{"compound": "OH-terminated m-HfO2(-111) (terminal OH: 2.3 nm⁻², bridging OH: 2.3 nm⁻²)", "system": "surface Hf atom (bonded to 6 O, and to N of the adsorbate; 1.5 Å below the adsorbate-free surface's top heavy atom) beside intact adsorbed NEt3, at a coverage of 0.76/nm²", "method": "HSE06 ΔSCF on r²SCAN+rVV10 geometries", "remark": "its lab check passed, but had no case like this; less sure for a transition metal in a compound", "core-level Hf 4f7/2 binding-energy shift (relative to the substrate's own line) [eV]": 0.27}
{"compound": "(101) face of alpha-cristobalite SiO2 carrying 4.9 hydroxyls per square nanometre as single silanols", "system": "Hf atom (in C13H17HfO4; bonded to O and 6 C, and to 2 O of the surface) of the adsorbed product of the step O-Hf(MeCp)2(OMe)* + O3 → O-Hf(MeCp)(OMe)(MeCpO3)* (earlier: Hf(MeCp)2Me(OMe) binds at O-H and loses Me as CH4), at a coverage of 0.61/nm²", "method": "PBEsol ΔSCF on r²SCAN+rVV10 geometries", "remark": "not checked against measurements; the product may have lower forms; less sure for a transition metal in a compound", "core-level Hf 4f7/2 binding-energy shift (relative to Hf bonded to O and 11 C in gaseous Hf(MeCp)2Me(OMe)) [eV]": 1.03}
{"compound": "clean Ru(0001)", "system": "Hf atom (in C6H18HfN3; bonded to 3 N, and to 3 Ru of the surface) of the adsorbed product of the step Hf(NMe2)4 → Hf(NMe2)3* + NMe2*, at a coverage of 0.99/nm²", "method": "r²SCAN ΔSCF on r²SCAN+rVV10 geometries", "remark": "not checked against measurements; the product may have lower forms; less sure for a transition metal in a compound", "core-level Hf 4f7/2 binding-energy shift (relative to Hf bonded to 4 N in gaseous Hf(NMe2)4, after adding the adsorbate-free surface's work function) [eV]": -0.26, "initial-state part of the Hf 4f7/2 shift (relative to Hf bonded to 4 N in gaseous Hf(NMe2)4, after adding the adsorbate-free surface's work function) [eV]": 2.21, "final-state (screening) part of the Hf 4f7/2 shift (relative to Hf bonded to 4 N in gaseous Hf(NMe2)4, after adding the adsorbate-free surface's work function) [eV]": -2.47}
{"compound": "amorphous Si3N4 surface with 4.3 NH2 and 4.3 NH groups per nm²", "system": "Hf atom (in C6H18HfN3; bonded to 3 N, and to 2 N of the surface) of the adsorbed product of the step N-H* + Hf(NMe2)4 → N-Hf(NMe2)3* + HNMe2, at a coverage of 0.86/nm²", "method": "PBEsol ΔSCF on r²SCAN+rVV10 geometries", "remark": "not checked against measurements; one small patch, and a learned potential made the glass; the surface is metastable, as it has a lower form; the product may have lower forms; less sure for a transition metal in a compound", "core-level Hf 4f7/2 binding-energy shift (relative to Hf bonded to 4 N in gaseous Hf(NMe2)4) [eV]": -0.49}